Calculated properties

Ba4Zn5Bi (space group C2/m) | DFT-HSE06 (remark: doubtful: the cell and its end members may not have kept one structure) | energy of mixing from Ba2Zn3 and Ba2Bi3 in the Immm structure 9.532 meV/atom